w-BN (space group P63mc), neutral Li interstitial, under +1.5% of biaxial strain in the (0001) plane, 36-atom cell, B-rich by SCAN (remark: doubtful: it includes the strain energy of another functional's geometry) -> defect formation enthalpy ΔH_f 7.93 eV
orthorhombic gallium nitride (GaN) (space group Cmc21), Sn_Ga, -1.2% (11-20) epitaxial strain, dopant fraction 1/16 by GGA-PBEsol -> ΔE_sub 3.21 eV
rhombohedral SeTeW (space group R3m), two-dimensional structure, 4-layer slab by LDA (remark: doubtful: the smearing may have much effect on the result) -> IP 3.36 eV
InGa2AlSb4 (space group R3m) by GGA-PBEsol -> volume 30.2 Å³/atom
rutile-type PdF2 (space group P42/mnm), (001) surface, 5.2 Å film by GGA-PBEsol -> surface energy 0.59 J m-2
cubic Li2LuMg (space group Fm-3m) by GGA-PBE -> density of states within about 0.2 eV of the Fermi energy 1.133 states/eV per atom, average band velocity magnitude at E_F 3.069 10⁵ m/s
monoclinic ordered In2Te2.5S0.5 (space group Cm) by GGA-PBEsol -> v_t (polycrystal) 1.487 km/s, θ_D from the mean sound velocity 152.1 K
YTeF (space group P4/nmm) by GGA-PBE -> E_f -2.53 eV atom⁻¹
α-germanium selenide (space group Pnma) by PET-OMat-S (machine-learned potential) (remark: doubtful: it includes the strain energy of another functional's geometry) -> E_f -0.22 eV atom⁻¹; vs observed: formation enthalpy = -50.3 kJ/mol (298.15 K)
Sc2AlN3 (space group Immm), (001) surface, 18.5 Å film by GGA-PBE -> surface energy 2.55 J m-2
Ga4As3P (space group P-43m), Te substituting for P, 1 in 4 by GGA-PBEsol (remark: doubtful) -> ΔE_sub 1.09 eV
(111) cubic ordered Mg0.25Cd0.75 surface (space group Pm-3m), 10.3 Å thick layer by GGA-PBEsol -> density of states within about 0.2 eV of the Fermi energy 0.448 states/eV per atom
HfZr3 (space group P63/mmc), W substituting for Hf, 1 in 6 by GGA-PBEsol -> unit-cell edge length a 6.308 Å, c-axis length 5.077 Å, average bond length at the dopant site (12 nearest neighbors) 3.079 Å, atomic volume change ΔΩ/Ω_0 -1.567 %
(11-20) rhombohedral BGaP2 surface (space group R3m), 3.5 Å thick layer by LDA -> ⟨d_NN⟩ 1.964 Å, film thickness (nucleus to nucleus) 2.491 Å, minimum nearest-neighbour distance 1.845 Å
trigonal AlAs2In2Sb (space group P3m1) by r²SCAN -> unit-cell edge length a 4.319 Å, c-axis length 10.67 Å
NbWMo2 (space group Cmm2), (010) surface, 9.1 Å film by LDA -> vacuum work function 4.84 eV